First-principles data

Ru4LaB4 (P42/n), structure optimized with r2SCAN
functional: HSE06 + Boltzmann transport with a constant relaxation time
remark: the same calculation in r2SCAN missed its lab check on Hall coefficients for a constant mean free path
ordinary Hall effect (OHE) coefficient in a weak a-axis magnetic field at 295 K (negative for electrons): 8.92 ×10⁻¹⁰ m³/C
low-field ordinary R_H (295 K, H ∥ c): 3.61 ×10⁻¹⁰ m³/C
orientation-averaged normal Hall coefficient at 295 K (low field, negative for n-type conduction): 7.15 ×10⁻¹⁰ m³/C

RuYB2 (Pnma), structure optimized with r2SCAN, axes chosen so that c > a > b
functional: LAK + Boltzmann transport with a constant mean free path
remark: the same calculation in r2SCAN missed its lab check
ordinary Hall effect (OHE) coefficient in a weak a-axis magnetic field at 295 K (negative for electrons): 2.88 ×10⁻¹⁰ m³/C
ordinary low-field Hall coefficient R_H for B ∥ b at 295 K (negative for electrons): 6.59 ×10⁻¹⁰ m³/C
low-field ordinary R_H (295 K, H ∥ c): 4.05 ×10⁻¹⁰ m³/C
orientation-averaged normal Hall coefficient at 295 K (low field, negative for n-type conduction): 4.51 ×10⁻¹⁰ m³/C

V2CAs MAX phase, structure optimized with r2SCAN
functional: PBEsol + Boltzmann transport with a constant mean free path
remark: the same calculation in r2SCAN missed its lab check
ordinary Hall effect (OHE) coefficient in a weak a-axis magnetic field at 295 K (negative for electrons): -0.823 ×10⁻¹⁰ m³/C
low-field ordinary R_H (295 K, H ∥ c): -3.17 ×10⁻¹⁰ m³/C
orientation-averaged normal Hall coefficient at 295 K (low field, negative for n-type conduction): -1.60 ×10⁻¹⁰ m³/C

GaCu2Ca2 (Immm), relaxed using the r2SCAN functional, a the shortest axis and c the longest
functional: PBEsol + Boltzmann transport with a constant relaxation time
remark: the same calculation in r2SCAN missed its lab check on Hall coefficients for a constant mean free path; the mean Hall coefficient's sign depends on the scattering that is assumed; so anisotropic that a polycrystal's value can lie far from the mean
ordinary Hall effect (OHE) coefficient in a weak a-axis magnetic field at 295 K (negative for electrons): -3.24 ×10⁻¹⁰ m³/C
ordinary low-field Hall coefficient R_H for B ∥ b at 295 K (negative for electrons): 0.737 ×10⁻¹⁰ m³/C
low-field ordinary R_H (295 K, H ∥ c): 1.03 ×10⁻¹⁰ m³/C
orientation-averaged normal Hall coefficient at 295 K (low field, negative for n-type conduction): -0.490 ×10⁻¹⁰ m³/C

Ir4YB4 (P42/n), structure optimized with r2SCAN
functional: HSE06 + Boltzmann transport with a constant relaxation time
remark: the same calculation in r2SCAN missed its lab check on Hall coefficients for a constant mean free path; so anisotropic that a polycrystal's value can lie far from the mean
ordinary Hall effect (OHE) coefficient in a weak a-axis magnetic field at 295 K (negative for electrons): 7.04 ×10⁻¹⁰ m³/C
low-field ordinary R_H (295 K, H ∥ c): 27.6 ×10⁻¹⁰ m³/C
orientation-averaged normal Hall coefficient at 295 K (low field, negative for n-type conduction): 13.9 ×10⁻¹⁰ m³/C

Cu3Au-type Rh3Hf, structure optimized with r2SCAN
functional: r²SCAN with spin–orbit coupling + Boltzmann transport with a constant mean free path
remark: the same calculation in r2SCAN missed its lab check
ordinary low-field Hall coefficient R_H at 295 K (negative for electrons): 1.41 ×10⁻¹⁰ m³/C

B2 RuAl (Pm-3m), r2SCAN structure
functional: r²SCAN + Boltzmann transport with a constant relaxation time
remark: this method missed its lab check on Hall coefficients for a constant mean free path
ordinary low-field Hall coefficient R_H at 295 K (negative for electrons): 1.17 ×10⁻¹⁰ m³/C

Bi4I (C2/m), r2SCAN structure, axes b < c < a
functional: r²SCAN with spin–orbit coupling + Boltzmann transport with a constant mean free path
remark: the same calculation in r2SCAN missed its lab check; without dispersion, so weakly bound layers or chains may lie too far apart; the mean Hall coefficient's sign depends on the scattering that is assumed; so anisotropic that a polycrystal's value can lie far from the mean
orientation-averaged normal Hall coefficient at 295 K (low field, negative for n-type conduction): 22.7 ×10⁻¹⁰ m³/C

ZrNbP (Pnma), r2SCAN structure, axes b < a < c
functional: r²SCAN + Boltzmann transport with a constant relaxation time
remark: this method missed its lab check on Hall coefficients for a constant mean free path
ordinary Hall effect (OHE) coefficient in a weak a-axis magnetic field at 295 K (negative for electrons): -2.86 ×10⁻¹⁰ m³/C
ordinary low-field Hall coefficient R_H for B ∥ b at 295 K (negative for electrons): -6.99 ×10⁻¹⁰ m³/C
low-field ordinary R_H (295 K, H ∥ c): -8.26 ×10⁻¹⁰ m³/C
orientation-averaged normal Hall coefficient at 295 K (low field, negative for n-type conduction): -6.03 ×10⁻¹⁰ m³/C

Mg2BaLi2Ge2 (R-3m), structure optimized with r2SCAN
functional: HSE06 + Boltzmann transport with a constant mean free path
remark: the same calculation in r2SCAN missed its lab check; its Fermi surface is small, so slight doping could change this greatly
ordinary Hall effect (OHE) coefficient in a weak a-axis magnetic field at 295 K (negative for electrons): -465 ×10⁻¹⁰ m³/C
low-field ordinary R_H (295 K, H ∥ c): 480 ×10⁻¹⁰ m³/C
orientation-averaged normal Hall coefficient at 295 K (low field, negative for n-type conduction): -150 ×10⁻¹⁰ m³/C

MnP-type platinum monogermanide, lattice constants ordered as b < a < c
functional: r²SCAN + Boltzmann transport with electron-phonon scattering
remark: this method missed its lab check on Hall coefficients for a constant mean free path
ordinary Hall effect (OHE) coefficient in a weak a-axis magnetic field at 295 K (negative for electrons): 0.803 ×10⁻¹⁰ m³/C
ordinary low-field Hall coefficient R_H for B ∥ b at 295 K (negative for electrons): -2.40 ×10⁻¹⁰ m³/C
low-field ordinary R_H (295 K, H ∥ c): 3.09 ×10⁻¹⁰ m³/C
orientation-averaged normal Hall coefficient at 295 K (low field, negative for n-type conduction): 0.497 ×10⁻¹⁰ m³/C
Hall mobility μ_H limited by electron-phonon scattering (T = 295 K, from orientationally averaged quantities): 2.2 cm²/(V s)

Rh2Ga9 (P21/c), r2SCAN structure, axes b < a < c
functional: PBEsol + Boltzmann transport with a constant relaxation time
remark: the same calculation in r2SCAN missed its lab check on Hall coefficients for a constant mean free path
orientation-averaged normal Hall coefficient at 295 K (low field, negative for n-type conduction): 2.38 ×10⁻¹⁰ m³/C

Ca2MgPt2 (Immm), r2SCAN structure, axes a < b < c
functional: LAK + Boltzmann transport with a constant mean free path
remark: the same calculation in r2SCAN missed its lab check; a component's sign depends on the scattering that is assumed
ordinary Hall effect (OHE) coefficient in a weak a-axis magnetic field at 295 K (negative for electrons): -0.207 ×10⁻¹⁰ m³/C
ordinary low-field Hall coefficient R_H for B ∥ b at 295 K (negative for electrons): -1.58 ×10⁻¹⁰ m³/C
low-field ordinary R_H (295 K, H ∥ c): -0.626 ×10⁻¹⁰ m³/C
orientation-averaged normal Hall coefficient at 295 K (low field, negative for n-type conduction): -0.806 ×10⁻¹⁰ m³/C

AuZr2 (I4/mmm), structure optimized with r2SCAN
functional: LAK + Boltzmann transport with a constant relaxation time
remark: the same calculation in r2SCAN missed its lab check on Hall coefficients for a constant mean free path; the lattice has imaginary phonons at 295 K in one or more functionals
ordinary Hall effect (OHE) coefficient in a weak a-axis magnetic field at 295 K (negative for electrons): 7.71 ×10⁻¹⁰ m³/C
low-field ordinary R_H (295 K, H ∥ c): 1.31 ×10⁻¹⁰ m³/C
orientation-averaged normal Hall coefficient at 295 K (low field, negative for n-type conduction): 5.58 ×10⁻¹⁰ m³/C

RuScGe (P-62m), structure optimized with r2SCAN
functional: PBEsol + Boltzmann transport with a constant mean free path
remark: the same calculation in r2SCAN missed its lab check; the mean Hall coefficient's sign depends on the scattering that is assumed; so anisotropic that a polycrystal's value can lie far from the mean; numerically unsure, as it hardly conducts in one direction
ordinary Hall effect (OHE) coefficient in a weak a-axis magnetic field at 295 K (negative for electrons): -2.99 ×10⁻¹⁰ m³/C
low-field ordinary R_H (295 K, H ∥ c): 40.6 ×10⁻¹⁰ m³/C
orientation-averaged normal Hall coefficient at 295 K (low field, negative for n-type conduction): 11.6 ×10⁻¹⁰ m³/C

Li (lithium) (Fm-3m)
functional: r²SCAN + Boltzmann transport with electron-phonon scattering
remark: this method missed its lab check on Hall coefficients for a constant mean free path
ordinary low-field Hall coefficient R_H at 295 K (negative for electrons): -1.26 ×10⁻¹⁰ m³/C
295 K carrier Hall mobility (phonon scattering only): 14 cm²/(V s)

CaLiGe2 (Pnma), structure optimized with r2SCAN, axes chosen so that c > a > b
functional: r²SCAN + Boltzmann transport with a constant mean free path
remark: this method missed its lab check; so anisotropic that a polycrystal's value can lie far from the mean
ordinary Hall effect (OHE) coefficient in a weak a-axis magnetic field at 295 K (negative for electrons): 4.52 ×10⁻¹⁰ m³/C
ordinary low-field Hall coefficient R_H for B ∥ b at 295 K (negative for electrons): 10.8 ×10⁻¹⁰ m³/C
low-field ordinary R_H (295 K, H ∥ c): 6.81 ×10⁻¹⁰ m³/C
orientation-averaged normal Hall coefficient at 295 K (low field, negative for n-type conduction): 7.39 ×10⁻¹⁰ m³/C

Nb2Se3 (P21/m), structure optimized with r2SCAN, axes chosen so that c > a > b
functional: PBEsol + Boltzmann transport with a constant mean free path
remark: the same calculation in r2SCAN missed its lab check; a component's sign depends on the scattering that is assumed; so anisotropic that a polycrystal's value can lie far from the mean
orientation-averaged normal Hall coefficient at 295 K (low field, negative for n-type conduction): -2.43 ×10⁻¹⁰ m³/C

Cu3Au-type Pt3Sc, structure optimized with r2SCAN
functional: r²SCAN + Boltzmann transport with a constant mean free path
remark: this method missed its lab check
ordinary low-field Hall coefficient R_H at 295 K (negative for electrons): 2.90 ×10⁻¹⁰ m³/C

NiTe (nickel(II) telluride) (R-3m)
functional: RPBE + Boltzmann transport with electron-phonon scattering
remark: the same calculation in r2SCAN missed its lab check on Hall coefficients for a constant mean free path; without dispersion, so weakly bound layers or chains may lie too far apart
ordinary Hall effect (OHE) coefficient in a weak a-axis magnetic field at 295 K (negative for electrons): 2.28 ×10⁻¹⁰ m³/C
low-field ordinary R_H (295 K, H ∥ c): 4.36 ×10⁻¹⁰ m³/C
orientation-averaged normal Hall coefficient at 295 K (low field, negative for n-type conduction): 2.97 ×10⁻¹⁰ m³/C
Hall mobility μ_H limited by electron-phonon scattering (T = 295 K, from orientationally averaged quantities): 8.8 cm²/(V s)

BaPt2Cd4 (P42/mnm), r2SCAN structure
functional: r²SCAN with spin–orbit coupling + Boltzmann transport with a constant relaxation time
remark: the same calculation in r2SCAN missed its lab check on Hall coefficients for a constant mean free path
ordinary Hall effect (OHE) coefficient in a weak a-axis magnetic field at 295 K (negative for electrons): 1.56 ×10⁻¹⁰ m³/C
low-field ordinary R_H (295 K, H ∥ c): 4.76 ×10⁻¹⁰ m³/C
orientation-averaged normal Hall coefficient at 295 K (low field, negative for n-type conduction): 2.63 ×10⁻¹⁰ m³/C

khatyrkite (copper dialuminide), structure optimized with r2SCAN
functional: HSE06 + Boltzmann transport with a constant mean free path
remark: the same calculation in r2SCAN missed its lab check; a component's sign depends on the scattering that is assumed
ordinary Hall effect (OHE) coefficient in a weak a-axis magnetic field at 295 K (negative for electrons): 1.00 ×10⁻¹⁰ m³/C
low-field ordinary R_H (295 K, H ∥ c): -0.022 ×10⁻¹⁰ m³/C
orientation-averaged normal Hall coefficient at 295 K (low field, negative for n-type conduction): 0.660 ×10⁻¹⁰ m³/C

NiSc3C4 (Immm), cell setting with a < b < c
functional: r²SCAN + Boltzmann transport with electron-phonon scattering
remark: this method missed its lab check on Hall coefficients for a constant mean free path; so anisotropic that a polycrystal's value can lie far from the mean
ordinary Hall effect (OHE) coefficient in a weak a-axis magnetic field at 295 K (negative for electrons): 14.1 ×10⁻¹⁰ m³/C
ordinary low-field Hall coefficient R_H for B ∥ b at 295 K (negative for electrons): 3.71 ×10⁻¹⁰ m³/C
low-field ordinary R_H (295 K, H ∥ c): 9.33 ×10⁻¹⁰ m³/C
orientation-averaged normal Hall coefficient at 295 K (low field, negative for n-type conduction): 9.06 ×10⁻¹⁰ m³/C
Hall mobility μ_H limited by electron-phonon scattering (T = 295 K, from orientationally averaged quantities): 26 cm²/(V s)

L10 IrNb, structure optimized with r2SCAN
functional: HSE06 + Boltzmann transport with a constant relaxation time
remark: the same calculation in r2SCAN missed its lab check on Hall coefficients for a constant mean free path; the lattice has imaginary phonons at 295 K in one or more functionals
ordinary Hall effect (OHE) coefficient in a weak a-axis magnetic field at 295 K (negative for electrons): 1.44 ×10⁻¹⁰ m³/C
low-field ordinary R_H (295 K, H ∥ c): 0.937 ×10⁻¹⁰ m³/C
orientation-averaged normal Hall coefficient at 295 K (low field, negative for n-type conduction): 1.27 ×10⁻¹⁰ m³/C

RhYSi (Pnma), structure optimized with r2SCAN, axes chosen so that c > a > b
functional: r²SCAN + Boltzmann transport with a constant relaxation time
remark: this method missed its lab check on Hall coefficients for a constant mean free path
ordinary Hall effect (OHE) coefficient in a weak a-axis magnetic field at 295 K (negative for electrons): 1.51 ×10⁻¹⁰ m³/C
ordinary low-field Hall coefficient R_H for B ∥ b at 295 K (negative for electrons): 1.98 ×10⁻¹⁰ m³/C
low-field ordinary R_H (295 K, H ∥ c): -3.27 ×10⁻¹⁰ m³/C
orientation-averaged normal Hall coefficient at 295 K (low field, negative for n-type conduction): 0.072 ×10⁻¹⁰ m³/C

Ni3Li5N3 (P-62m), structure optimized with r2SCAN
functional: HSE06 + Boltzmann transport with a constant relaxation time
remark: the same calculation in r2SCAN missed its lab check on Hall coefficients for a constant mean free path; a component's sign depends on the scattering that is assumed; so anisotropic that a polycrystal's value can lie far from the mean; numerically unsure, as it hardly conducts in one direction
ordinary Hall effect (OHE) coefficient in a weak a-axis magnetic field at 295 K (negative for electrons): -0.303 ×10⁻¹⁰ m³/C
low-field ordinary R_H (295 K, H ∥ c): -15.0 ×10⁻¹⁰ m³/C
orientation-averaged normal Hall coefficient at 295 K (low field, negative for n-type conduction): -5.21 ×10⁻¹⁰ m³/C

Ag2K (P63/mmc), structure optimized with r2SCAN
functional: LAK + Boltzmann transport with a constant mean free path
remark: the same calculation in r2SCAN missed its lab check
ordinary Hall effect (OHE) coefficient in a weak a-axis magnetic field at 295 K (negative for electrons): -0.955 ×10⁻¹⁰ m³/C
low-field ordinary R_H (295 K, H ∥ c): -4.42 ×10⁻¹⁰ m³/C
orientation-averaged normal Hall coefficient at 295 K (low field, negative for n-type conduction): -2.11 ×10⁻¹⁰ m³/C

Al3Ru2 (I4/mmm), structure optimized with r2SCAN
functional: PBEsol + Boltzmann transport with a constant relaxation time
remark: the same calculation in r2SCAN missed its lab check on Hall coefficients for a constant mean free path; so anisotropic that a polycrystal's value can lie far from the mean
ordinary Hall effect (OHE) coefficient in a weak a-axis magnetic field at 295 K (negative for electrons): 4.12 ×10⁻¹⁰ m³/C
low-field ordinary R_H (295 K, H ∥ c): 2.96 ×10⁻¹⁰ m³/C
orientation-averaged normal Hall coefficient at 295 K (low field, negative for n-type conduction): 3.74 ×10⁻¹⁰ m³/C

YB2C2 (P4/mbm), structure optimized with r2SCAN
functional: r²SCAN + Boltzmann transport with a constant relaxation time
remark: this method missed its lab check on Hall coefficients for a constant mean free path
ordinary Hall effect (OHE) coefficient in a weak a-axis magnetic field at 295 K (negative for electrons): -2.38 ×10⁻¹⁰ m³/C
low-field ordinary R_H (295 K, H ∥ c): -2.87 ×10⁻¹⁰ m³/C
orientation-averaged normal Hall coefficient at 295 K (low field, negative for n-type conduction): -2.54 ×10⁻¹⁰ m³/C

MnP-type molybdenum monoarsenide (Pnma), structure optimized with r2SCAN, axes chosen so that c > a > b
functional: r²SCAN with spin–orbit coupling + Boltzmann transport with a constant relaxation time
remark: the same calculation in r2SCAN missed its lab check on Hall coefficients for a constant mean free path
ordinary Hall effect (OHE) coefficient in a weak a-axis magnetic field at 295 K (negative for electrons): -2.18 ×10⁻¹⁰ m³/C
ordinary low-field Hall coefficient R_H for B ∥ b at 295 K (negative for electrons): -4.75 ×10⁻¹⁰ m³/C
low-field ordinary R_H (295 K, H ∥ c): 3.27 ×10⁻¹⁰ m³/C
orientation-averaged normal Hall coefficient at 295 K (low field, negative for n-type conduction): -1.22 ×10⁻¹⁰ m³/C

B20 RhGe (P213), r2SCAN structure
functional: r²SCAN + Boltzmann transport with a constant mean free path
remark: this method missed its lab check; the mean Hall coefficient's sign depends on the scattering that is assumed
ordinary low-field Hall coefficient R_H at 295 K (negative for electrons): 20.4 ×10⁻¹⁰ m³/C

Y5Ge3C (P63/mcm), r2SCAN structure
functional: r²SCAN with spin–orbit coupling + Boltzmann transport with a constant relaxation time
remark: the same calculation in r2SCAN missed its lab check on Hall coefficients for a constant mean free path; so anisotropic that a polycrystal's value can lie far from the mean
ordinary Hall effect (OHE) coefficient in a weak a-axis magnetic field at 295 K (negative for electrons): 7.55 ×10⁻¹⁰ m³/C
low-field ordinary R_H (295 K, H ∥ c): -54.9 ×10⁻¹⁰ m³/C
orientation-averaged normal Hall coefficient at 295 K (low field, negative for n-type conduction): -13.3 ×10⁻¹⁰ m³/C